Relaxed structures from a DFT study of these cases:
- an S vacancy with added 2 F near the interface of amorphous HfO2 on monolayer MoS2
- an S vacancy near the interface of amorphous HfO2 on monolayer MoS2

They can include metastable forms and reference structures, such as a clean host or a free molecule. Learned potentials proposed many of the starting structures, and made any amorphous part.

A periodic cell (F2H8Hf46Mo16O96S31, charge -4), relaxed in r2SCAN+rVV10:
199
Lattice="12.6898 0 0 0 10.9897 0 0 0 19.6023" pbc="T T T"
S 8.054 1.506 1.299
S 11.259 1.541 1.387
S 9.641 4.237 1.43
S 0.188 4.264 1.4
S 6.43 4.312 1.419
S 8.022 6.983 1.447
S 11.252 6.97 1.394
S 0.179 9.751 1.395
S 6.459 9.755 1.43
S 9.662 9.752 1.355
S 1.729 1.501 1.467
S 4.828 1.536 1.495
S 1.763 7.007 1.472
S 3.314 9.806 1.488
S 3.363 4.219 1.571
S 4.878 7.047 1.573
Mo 6.515 0.642 2.871
Mo 9.636 0.6 2.875
Mo 7.979 3.327 2.937
Mo 8.072 8.842 2.95
Mo 11.246 8.835 2.909
Mo 0.101 0.585 2.971
Mo 1.664 3.318 3.04
Mo 11.284 3.379 2.965
Mo 0.149 6.074 2.983
Mo 9.643 6.091 2.961
Mo 1.737 8.849 3.017
Mo 3.228 0.615 3.08
Mo 5.065 3.314 3.056
Mo 3.305 6.092 3.075
Mo 6.489 6.073 3.057
Mo 4.894 8.901 3.061
S 9.668 9.768 4.444
S 8.062 1.498 4.456
S 11.146 1.51 4.505
F 4.364 1.631 4.51
S 9.62 4.232 4.489
S 11.219 7.02 4.477
S 0.104 9.735 4.508
S 6.502 9.882 4.533
S 1.601 1.486 4.566
S 3.354 4.201 4.583
S 0.109 4.283 4.58
S 1.696 7.011 4.586
S 4.908 7.033 4.608
S 8.094 7.035 4.554
S 3.296 9.775 4.626
S 6.556 4.23 4.672
H 11.501 7.365 6.651
F 6.992 1.735 6.891
H 8.202 0.294 7.039
H 9.224 3.372 7.189
O 2.366 1.943 7.282
H 6.221 5.455 7.279
O 11.787 10.562 7.3
O 9.034 10.865 7.321
O 12.043 2.548 7.352
O 12.15 7.437 7.372
Hf 10.688 1.176 7.505
O 1.459 4.715 7.632
O 6.566 6.304 7.587
O 3.511 6.641 7.57
O 5.132 3.893 7.746
O 4.164 9.704 7.885
O 9.253 2.832 7.998
O 1.765 9.659 8.031
Hf 3.449 4.768 8.201
Hf 2.917 0.401 8.354
O 4.899 1.006 8.448
Hf 0.978 2.801 8.376
O 10.958 4.962 8.439
Hf 12.513 9.204 8.44
Hf 6.299 2.529 8.542
O 7.415 8.982 8.483
Hf 0.011 5.783 8.598
Hf 3.139 8.136 8.718
Hf 5.811 10.166 8.918
O 1.201 7.424 9.17
O 7.35 0.595 9.309
O 0.926 1.056 9.347
Hf 7.08 7.07 9.254
O 10.413 0.666 9.441
O 8.951 6.333 9.448
O 10.554 8.781 9.407
Hf 8.982 10.072 9.354
O 7.361 4.216 9.506
O 2.915 3.194 9.557
Hf 9.483 4.303 9.61
O 5.161 8.026 9.641
O 0.607 4.215 10.037
O 3.469 5.62 10.088
O 3.009 0.061 10.372
O 0.306 9.628 10.407
O 12.038 6.501 10.463
O 5.81 2.458 10.576
O 11.045 3.144 10.613
O 8.295 8.492 10.836
Hf 10.06 7.295 10.932
O 2.945 8.213 10.889
O 5.653 10.51 10.858
O 6.404 6.143 11.034
O 8.473 2.602 11.068
Hf 1.036 0.439 11.233
Hf 0.751 7.852 11.239
Hf 10.206 1.507 11.32
Hf 2.653 4.014 11.348
O 8.785 10.872 11.307
Hf 6.987 1.026 11.414
O 10.119 5.287 11.422
Hf 4.508 6.805 11.372
Hf 6.696 4.084 11.497
Hf 12.045 4.656 11.671
Hf 3.895 10.058 11.884
O 1.34 5.53 11.998
O 1.642 2.263 12.091
O 11.484 8.201 12.147
O 11.923 0.706 12.24
O 4.687 4.402 12.164
O 5.172 8.503 12.481
O 1.934 10.192 12.55
Hf 8.117 9.256 12.751
O 8.033 4.632 13.022
O 9.129 7.35 12.986
O 4.375 0.462 13.145
O 6.685 2.405 13.056
O 1.338 7.87 13.116
O 3.606 6.56 13.231
O 7.031 10.86 13.198
O 9.684 1.643 13.315
O 12.186 3.562 13.388
O 9.81 9.784 13.534
O 2.623 4.014 13.637
O 12.053 6.126 13.701
Hf 1.641 6.055 14.044
Hf 10.903 7.91 14.076
Hf 11.039 0.312 14.169
Hf 1.19 2.568 14.15
O 5.884 5.94 14.172
Hf 8.389 2.97 14.279
Hf 4.483 4.466 14.408
Hf 7.923 6.235 14.384
Hf 4.93 7.758 14.362
O 7.083 8.282 14.413
Hf 1.469 9.424 14.444
Hf 5.768 0.838 14.468
O 12.113 9.542 14.577
O 1.567 0.511 14.689
O 3.428 9.062 14.875
O 4.638 2.484 15.075
O 9.868 6.146 15.143
Hf 11.428 4.748 15.212
O 12.306 1.735 15.347
O 0.8 4.53 15.351
O 1.23 7.501 15.448
O 10.052 3.242 15.457
O 7.678 4.489 15.494
O 3.268 5.737 15.508
O 7.407 1.744 15.557
O 5.595 10.232 15.684
O 10.055 0.492 15.834
O 9.781 8.678 15.896
O 2.123 2.574 16.105
O 5.123 7.739 16.372
O 5.164 4.465 16.545
O 11.853 6.505 16.471
O 7.723 6.865 16.466
Hf 6.983 8.828 16.642
Hf 1.161 0.696 16.736
O 1.516 9.651 16.687
Hf 3.796 9.487 16.889
Hf 11.095 2.048 17.054
Hf 4.108 2.466 17.059
Hf 10.03 7.087 17.129
O 7.965 10.488 17.145
O 11.698 4.044 17.177
O 3.233 0.508 17.261
Hf 1.092 3.959 17.33
Hf 7.086 5.017 17.335
Hf 0.69 7.704 17.31
O 11.955 0.086 17.396
Hf 10.129 10.156 17.416
Hf 7.615 1.492 17.548
Hf 3.679 5.958 17.462
O 2.938 7.881 17.801
O 5.666 1.593 17.857
O 1.49 5.9 17.868
O 11.45 8.456 17.939
O 0.418 2.175 18.01
O 3.118 3.978 18.027
O 7.781 3.384 18.071
O 9.644 1.204 18.193
O 9.034 5.629 18.214
O 8.758 8.464 18.242
O 5.541 9.313 18.153
O 5.539 5.991 18.477
H 9.39 4.95 18.809
H 5.764 9.903 18.889
H 8.592 8.245 19.172
H 5.609 6.513 19.297

A periodic cell (F2H8Hf46Mo16O96S31, charge -4), relaxed in r2SCAN+rVV10:
199
Lattice="12.6898 0 0 0 10.9897 0 0 0 19.6023" pbc="T T T"
S 7.644 1.453 1.283
S 1.298 6.927 1.432
S 10.862 6.931 1.392
S 4.444 6.966 1.439
S 7.677 6.981 1.41
S 2.87 9.704 1.444
S 12.437 9.743 1.438
S 1.351 1.456 1.534
S 10.86 1.465 1.546
S 9.274 4.188 1.491
S 12.466 4.153 1.512
S 6.015 9.825 1.52
S 9.296 9.839 1.468
S 2.98 4.162 1.633
S 6.067 4.18 1.588
S 4.474 1.561 1.684
Mo 7.673 8.825 2.942
Mo 6.218 0.719 3.05
Mo 9.098 0.746 3.046
Mo 7.722 3.14 3.049
Mo 12.414 6.029 3.008
Mo 2.884 6.088 3.044
Mo 6.08 6.139 3.002
Mo 9.277 6.088 2.982
Mo 1.29 8.753 2.988
Mo 4.414 8.755 3.011
Mo 10.885 8.751 2.96
Mo 2.855 0.426 3.078
Mo 12.468 0.523 3.073
Mo 1.334 3.278 3.135
Mo 10.861 3.3 3.082
Mo 4.547 3.354 3.307
F 4.443 0.651 4.329
S 7.699 7.039 4.514
S 6.113 9.72 4.502
S 12.419 9.653 4.545
S 9.264 9.753 4.456
S 1.345 1.421 4.649
S 12.412 4.242 4.634
S 9.25 4.258 4.591
S 6.279 4.385 4.587
S 1.278 6.96 4.576
S 4.501 6.979 4.592
S 10.831 6.969 4.552
S 2.829 9.585 4.593
S 10.818 1.438 4.655
S 2.856 4.352 4.667
S 7.591 1.526 4.83
F 4.576 2.626 5.212
H 8.98 10.11 6.588
H 11.508 7.434 6.69
H 8.941 3.368 7.112
O 2.486 2.053 7.302
H 6.307 5.455 7.3
O 11.948 10.689 7.318
Hf 10.702 1.177 7.419
O 12.204 7.508 7.367
O 9.189 10.674 7.352
O 12.019 2.582 7.455
O 6.701 6.301 7.562
O 1.562 4.739 7.651
O 3.635 6.586 7.659
O 4.305 9.764 7.848
O 8.91 2.838 7.932
O 5.337 3.873 7.853
O 1.91 9.754 8.013
Hf 3.581 4.685 8.241
Hf 3.102 0.502 8.322
O 5.161 1.068 8.293
Hf 1.02 2.834 8.388
O 11.025 4.978 8.382
Hf 12.661 9.277 8.413
O 7.553 8.935 8.507
Hf 6.595 2.566 8.624
Hf 0.098 5.819 8.563
Hf 3.257 8.19 8.655
Hf 5.981 10.186 8.843
O 1.305 7.478 9.109
O 7.499 0.634 9.239
O 1.045 1.086 9.336
Hf 7.195 6.998 9.269
O 10.407 0.734 9.382
O 9.114 6.41 9.432
O 10.72 8.831 9.437
Hf 9.106 10.038 9.374
O 2.991 3.185 9.614
O 7.47 4.406 9.586
Hf 9.599 4.371 9.602
O 5.29 8.044 9.595
O 0.618 4.248 9.962
O 3.677 5.549 10.152
O 3.179 0.163 10.337
O 0.452 9.675 10.386
O 5.972 2.507 10.518
O 12.176 6.528 10.452
O 11.124 3.179 10.592
O 3.061 8.277 10.794
O 5.802 10.54 10.787
Hf 10.208 7.335 10.948
O 8.443 8.511 10.866
O 8.56 2.623 10.998
O 6.5 6.201 11.124
Hf 1.177 0.493 11.212
Hf 0.875 7.9 11.199
Hf 10.309 1.534 11.278
Hf 4.615 6.933 11.313
O 8.876 10.902 11.309
Hf 7.111 1.037 11.426
Hf 2.902 4.013 11.435
O 10.244 5.32 11.395
Hf 6.842 4.131 11.563
Hf 12.184 4.668 11.645
Hf 4.047 10.16 11.865
O 1.49 5.473 11.986
O 1.788 2.287 12.109
O 11.641 8.237 12.145
O 12.043 0.741 12.181
O 4.865 4.24 12.265
O 5.247 8.578 12.495
O 2.093 10.232 12.518
Hf 8.256 9.271 12.771
O 8.198 4.64 13.044
O 9.286 7.37 13.005
O 4.567 0.57 13.083
O 6.863 2.402 13.051
O 1.514 7.888 13.063
O 3.753 6.539 13.154
O 7.152 10.863 13.205
O 9.806 1.679 13.28
O 12.317 3.582 13.376
O 9.955 9.814 13.519
O 2.768 4.034 13.683
O 12.197 6.154 13.684
Hf 1.785 6.077 14.019
Hf 11.178 0.354 14.129
Hf 11.056 7.935 14.087
Hf 1.323 2.593 14.151
O 6.028 5.937 14.175
Hf 8.527 2.97 14.327
Hf 4.635 4.467 14.447
Hf 8.065 6.261 14.398
Hf 5.039 7.737 14.352
O 7.195 8.289 14.4
Hf 1.615 9.448 14.413
Hf 5.925 0.862 14.496
O 12.262 9.588 14.539
O 1.716 0.537 14.672
O 3.565 9.082 14.867
O 4.78 2.487 15.105
Hf 11.569 4.774 15.196
O 10.006 6.155 15.153
O 12.443 1.754 15.334
O 0.94 4.567 15.341
O 1.343 7.534 15.407
O 10.2 3.255 15.452
O 7.812 4.511 15.505
O 3.438 5.832 15.482
O 7.527 1.762 15.606
O 5.713 10.267 15.703
O 10.199 0.515 15.796
O 9.948 8.683 15.873
O 2.252 2.599 16.105
O 5.252 7.756 16.359
O 11.992 6.53 16.458
O 7.869 6.899 16.471
O 5.292 4.494 16.552
Hf 1.284 0.717 16.721
Hf 7.097 8.85 16.661
O 1.645 9.674 16.657
Hf 3.926 9.518 16.884
Hf 11.222 2.072 17.044
Hf 4.225 2.483 17.084
Hf 10.177 7.105 17.146
O 8.099 10.512 17.098
O 11.833 4.071 17.159
O 3.345 0.529 17.267
Hf 1.224 3.987 17.316
Hf 7.231 5.038 17.344
Hf 0.828 7.732 17.288
O 12.084 0.111 17.379
Hf 10.26 10.182 17.37
Hf 3.824 5.999 17.466
Hf 7.709 1.488 17.65
O 1.635 5.927 17.838
O 3.063 7.914 17.784
O 5.755 1.617 17.904
O 11.598 8.48 17.924
O 0.54 2.201 17.993
O 3.248 4.017 18.028
O 7.897 3.394 18.073
O 9.767 1.217 18.173
O 9.166 5.639 18.215
O 8.92 8.507 18.235
O 5.672 9.328 18.155
O 5.698 6.008 18.484
H 9.498 4.99 18.857
H 5.833 9.753 19.023
H 8.81 8.463 19.198
H 5.812 6.472 19.326

A periodic cell (F2H8Hf46Mo16O96S31, charge -3, net moment 1 μB), relaxed in r2SCAN+rVV10:
199
Lattice="12.6898 0 0 0 10.9897 0 0 0 19.6023" pbc="T T T"
S 5.936 4.162 1.325
S 4.255 1.35 1.397
S 7.499 1.381 1.41
S 2.605 4.104 1.353
S 1.057 6.853 1.373
S 4.243 6.857 1.369
S 7.474 6.906 1.412
S 10.615 6.883 1.439
S 2.645 9.607 1.375
S 12.167 9.658 1.437
S 1.077 1.326 1.456
S 10.625 1.389 1.546
S 9.084 4.127 1.47
S 12.192 4.092 1.454
S 5.843 9.675 1.468
S 9.021 9.68 1.493
Mo 4.323 3.276 2.761
Mo 2.665 5.927 2.912
Mo 5.867 5.957 2.919
Mo 1.074 8.665 2.937
Mo 4.213 8.668 2.932
Mo 2.647 0.382 2.983
Mo 5.896 0.562 2.969
Mo 1.105 3.174 2.996
Mo 7.45 3.23 2.962
Mo 12.205 5.946 2.979
Mo 9.03 5.973 2.996
Mo 7.423 8.703 2.988
Mo 10.616 8.711 2.997
Mo 9.003 0.494 3.067
Mo 12.216 0.454 3.061
Mo 10.633 3.234 3.066
F 4.216 0.887 4.266
S 2.794 4.051 4.449
S 5.803 4.083 4.464
S 1.124 6.834 4.507
S 4.257 6.836 4.473
S 7.405 6.868 4.526
S 10.619 6.872 4.544
S 2.643 9.519 4.491
S 8.996 9.59 4.543
S 12.225 9.567 4.539
S 5.808 9.654 4.494
S 1.149 1.366 4.573
S 10.609 1.385 4.635
S 7.388 1.451 4.614
S 12.254 4.146 4.573
S 8.998 4.155 4.568
F 3.06 0.348 6.268
H 8.988 10.116 6.652
H 11.424 7.529 6.787
H 9.008 3.41 7.139
O 11.982 10.703 7.244
O 12.215 7.577 7.34
O 12.101 2.581 7.362
H 6.302 5.46 7.416
O 9.223 10.733 7.358
Hf 10.765 1.196 7.475
O 2.754 2.582 7.468
O 6.783 6.293 7.562
O 1.527 4.865 7.654
O 3.667 6.517 7.732
O 8.959 2.826 7.917
O 5.411 3.885 7.857
O 4.388 9.751 7.911
O 1.968 9.733 8.03
Hf 3.185 0.627 8.145
O 5.265 1.103 8.255
Hf 3.586 4.559 8.277
O 11.031 5.003 8.342
Hf 1.03 2.958 8.418
Hf 0.061 9.341 8.388
O 7.622 8.955 8.507
Hf 0.096 5.901 8.573
Hf 3.304 8.191 8.64
Hf 6.681 2.596 8.655
Hf 6.04 10.206 8.858
O 1.316 7.532 9.119
O 1.159 1.114 9.183
O 7.579 0.667 9.264
Hf 7.258 7.006 9.278
O 10.515 0.731 9.402
O 10.77 8.841 9.442
Hf 9.169 10.047 9.396
O 9.181 6.444 9.455
O 7.545 4.435 9.586
Hf 9.667 4.402 9.625
O 5.382 8.043 9.611
O 2.958 3.216 9.785
O 0.566 4.318 9.915
O 3.814 5.5 10.221
O 3.238 0.156 10.287
O 0.473 9.767 10.366
O 6.038 2.537 10.533
O 12.242 6.577 10.51
O 11.185 3.196 10.598
O 3.118 8.291 10.768
O 5.866 10.566 10.797
O 8.502 8.54 10.879
O 8.637 2.65 11.002
Hf 10.275 7.362 10.962
Hf 1.306 0.559 11.111
O 6.579 6.21 11.152
Hf 0.92 8.009 11.185
Hf 10.402 1.549 11.296
Hf 4.692 6.967 11.282
O 8.964 10.925 11.319
Hf 7.192 1.054 11.417
O 10.31 5.341 11.402
Hf 3.072 4.035 11.556
Hf 6.936 4.149 11.578
Hf 12.258 4.694 11.665
Hf 4.086 10.188 11.828
O 1.568 5.393 12.023
O 1.865 2.295 12.144
O 12.14 0.776 12.175
O 11.703 8.305 12.159
O 5.016 4.195 12.379
O 5.281 8.604 12.504
O 2.114 10.25 12.47
Hf 8.339 9.299 12.776
O 9.365 7.396 13.014
O 1.598 7.885 13.037
O 4.594 0.606 13.063
O 6.965 2.406 13.05
O 8.291 4.664 13.054
O 3.833 6.509 13.131
O 7.206 10.87 13.182
O 9.895 1.699 13.288
O 12.373 3.588 13.402
O 10.031 9.846 13.537
O 12.266 6.166 13.669
O 2.875 4.02 13.76
Hf 1.871 6.082 14.011
Hf 11.278 0.37 14.111
Hf 11.142 7.953 14.081
Hf 1.4 2.594 14.152
O 6.115 5.963 14.215
Hf 8.623 2.998 14.302
Hf 5.089 7.735 14.329
Hf 5.971 0.887 14.443
Hf 8.144 6.285 14.401
O 7.268 8.318 14.397
Hf 1.685 9.465 14.379
Hf 4.741 4.475 14.492
O 12.341 9.604 14.557
O 1.802 0.542 14.675
O 3.628 9.095 14.846
O 4.874 2.497 15.151
Hf 11.653 4.782 15.188
O 10.084 6.163 15.153
O 12.531 1.752 15.35
O 1.023 4.583 15.348
O 1.418 7.55 15.384
O 10.276 3.265 15.472
O 7.895 4.523 15.512
O 3.542 5.886 15.485
O 7.606 1.781 15.56
O 5.784 10.314 15.67
O 10.286 0.53 15.792
O 10.019 8.7 15.867
O 2.337 2.594 16.124
O 5.332 7.814 16.346
O 12.076 6.542 16.442
O 7.947 6.926 16.473
O 5.382 4.511 16.596
Hf 7.169 8.883 16.585
O 1.722 9.683 16.647
Hf 1.36 0.721 16.723
Hf 3.991 9.526 16.846
Hf 11.306 2.087 17.038
Hf 4.309 2.458 17.109
Hf 10.261 7.114 17.124
O 8.169 10.522 17.124
O 11.916 4.085 17.166
O 3.424 0.531 17.291
Hf 1.312 3.993 17.312
Hf 7.301 5.063 17.335
Hf 0.913 7.743 17.263
Hf 10.345 10.191 17.341
O 12.159 0.126 17.409
Hf 7.808 1.53 17.539
Hf 3.898 6.015 17.468
O 1.723 5.937 17.84
O 3.145 7.932 17.782
O 5.868 1.587 17.924
O 11.692 8.482 17.917
O 0.621 2.216 18.007
O 3.345 4.02 18.025
O 7.934 3.42 18.113
O 5.753 9.384 18.12
O 9.828 1.253 18.169
O 9.259 5.644 18.207
O 9.041 8.516 18.235
O 5.782 6.118 18.459
H 9.62 4.906 18.712
H 5.941 10.126 18.711
H 5.957 6.797 19.123
H 8.915 8.432 19.188

A periodic cell (F2H8Hf46Mo16O96S31, charge -3, net moment 1 μB), relaxed in r2SCAN+rVV10:
199
Lattice="12.6898 0 0 0 10.9897 0 0 0 19.6023" pbc="T T T"
S 2.417 9.589 1.318
S 0.769 1.394 1.415
S 4.037 1.383 1.412
S 2.382 4.127 1.383
S 5.642 4.11 1.448
S 0.808 6.863 1.379
S 4.016 6.852 1.389
S 5.633 9.616 1.434
S 11.899 9.683 1.436
S 7.208 1.405 1.508
S 11.922 4.125 1.483
S 8.822 4.151 1.517
S 7.233 6.899 1.481
S 10.353 6.895 1.482
S 8.754 9.685 1.527
S 10.348 1.424 1.571
Mo 2.374 0.43 2.847
Mo 3.958 3.282 2.93
Mo 2.406 5.945 2.936
Mo 0.834 8.701 2.908
Mo 4.013 8.704 2.936
Mo 5.598 0.376 2.989
Mo 0.857 3.219 3.011
Mo 5.602 5.963 2.974
Mo 11.959 5.976 3.005
Mo 7.144 8.709 3.035
Mo 10.368 8.729 3.021
Mo 8.767 0.496 3.101
Mo 11.961 0.481 3.053
Mo 7.245 3.267 3.058
Mo 10.372 3.264 3.106
Mo 8.789 5.973 3.062
F 4.304 1.633 4.206
S 2.415 9.629 4.44
S 0.961 1.367 4.54
S 2.444 4.141 4.542
S 5.553 4.147 4.518
S 0.884 6.903 4.505
S 3.989 6.879 4.489
S 11.998 9.599 4.526
S 7.114 1.392 4.589
S 12.008 4.176 4.598
S 7.15 6.88 4.572
S 10.39 6.906 4.59
S 5.523 9.611 4.587
S 8.75 9.599 4.575
S 10.39 1.4 4.667
S 8.782 4.178 4.661
F 3.424 0.346 6.147
H 9.003 10.117 6.645
H 11.441 7.527 6.829
H 9.062 3.407 7.13
O 12.065 10.707 7.229
O 12.259 7.573 7.343
O 2.81 2.53 7.431
O 12.167 2.576 7.352
H 6.376 5.437 7.435
O 9.314 10.698 7.353
Hf 10.831 1.189 7.452
O 1.612 4.849 7.647
O 6.858 6.272 7.574
O 3.758 6.503 7.729
O 5.483 3.866 7.849
O 9.02 2.818 7.906
O 2.053 9.733 7.944
O 4.482 9.714 7.893
Hf 3.273 0.585 8.047
O 5.345 1.081 8.242
Hf 3.662 4.55 8.271
O 11.107 4.995 8.332
Hf 1.104 2.934 8.404
Hf 0.144 9.341 8.364
O 7.699 8.943 8.501
Hf 6.755 2.579 8.647
Hf 0.172 5.888 8.558
Hf 3.384 8.178 8.624
Hf 6.12 10.195 8.851
O 1.394 7.535 9.084
O 1.22 1.09 9.157
O 7.659 0.659 9.251
Hf 7.336 6.997 9.281
O 10.585 0.727 9.382
O 9.262 6.436 9.448
O 10.854 8.837 9.436
Hf 9.25 10.035 9.384
O 7.619 4.429 9.582
Hf 9.742 4.394 9.616
O 5.459 8.03 9.613
O 3.019 3.215 9.759
O 0.639 4.307 9.899
O 3.322 0.134 10.234
O 3.901 5.486 10.21
O 0.567 9.755 10.338
O 6.113 2.526 10.524
O 12.328 6.569 10.492
O 11.263 3.189 10.586
O 3.193 8.273 10.752
O 5.957 10.554 10.789
O 8.584 8.529 10.87
O 8.717 2.642 10.989
Hf 10.36 7.356 10.95
Hf 1.394 0.551 11.08
O 6.659 6.206 11.156
Hf 1.004 7.999 11.166
Hf 10.486 1.538 11.277
Hf 4.769 6.954 11.281
O 9.047 10.915 11.308
Hf 7.278 1.047 11.405
O 10.395 5.335 11.392
Hf 3.151 4.021 11.541
Hf 7.011 4.141 11.569
Hf 12.339 4.685 11.65
Hf 4.166 10.184 11.792
O 1.654 5.386 12.007
O 1.952 2.283 12.124
O 11.789 8.297 12.145
O 12.224 0.764 12.151
O 5.092 4.197 12.369
O 2.2 10.243 12.445
O 5.354 8.602 12.492
Hf 8.424 9.295 12.764
O 4.675 0.603 13.03
O 7.046 2.403 13.035
O 8.368 4.664 13.044
O 9.449 7.39 13.006
O 1.678 7.876 13.02
O 3.919 6.508 13.143
O 7.292 10.867 13.169
O 9.979 1.696 13.27
O 12.46 3.578 13.385
O 10.116 9.839 13.525
O 2.954 4.014 13.743
O 12.346 6.159 13.66
Hf 1.951 6.076 14.002
Hf 11.362 0.367 14.092
Hf 1.485 2.585 14.134
Hf 11.226 7.948 14.069
O 6.195 5.964 14.223
Hf 8.707 2.997 14.282
Hf 5.182 7.747 14.323
Hf 6.043 0.883 14.417
Hf 8.228 6.28 14.397
O 7.355 8.312 14.388
Hf 1.766 9.458 14.357
Hf 4.815 4.479 14.488
O 12.425 9.602 14.538
O 1.893 0.534 14.657
O 3.701 9.076 14.837
O 4.955 2.493 15.138
O 10.166 6.16 15.148
Hf 11.734 4.777 15.18
O 12.618 1.742 15.331
O 1.103 4.573 15.335
O 1.486 7.543 15.369
O 7.688 1.775 15.531
O 10.358 3.258 15.457
O 7.979 4.519 15.507
O 3.603 5.859 15.496
O 5.863 10.288 15.62
O 10.371 0.522 15.775
O 10.115 8.693 15.86
O 2.428 2.59 16.107
O 12.156 6.522 16.447
O 5.411 7.807 16.354
O 8.029 6.933 16.477
O 5.457 4.501 16.587
Hf 7.238 8.887 16.573
O 1.8 9.675 16.63
Hf 1.446 0.712 16.703
Hf 4.06 9.512 16.832
Hf 11.395 2.078 17.021
Hf 4.392 2.447 17.099
Hf 10.345 7.11 17.122
O 8.252 10.515 17.109
O 12.002 4.07 17.155
O 3.504 0.522 17.275
Hf 1.399 3.983 17.299
Hf 7.372 5.061 17.328
Hf 0.995 7.733 17.255
Hf 10.436 10.183 17.328
O 12.244 0.12 17.396
Hf 7.897 1.529 17.501
Hf 3.97 5.999 17.477
O 1.804 5.925 17.843
O 3.221 7.924 17.774
O 5.953 1.534 17.885
O 11.79 8.475 17.904
O 0.713 2.205 17.987
O 3.423 3.998 18.036
O 9.908 1.257 18.146
O 7.977 3.411 18.11
O 5.825 9.467 18.093
O 9.338 5.628 18.195
O 9.161 8.526 18.251
O 5.842 6.074 18.48
H 5.998 10.32 18.519
H 9.705 4.893 18.7
H 6.036 6.65 19.233
H 9.044 8.472 19.208
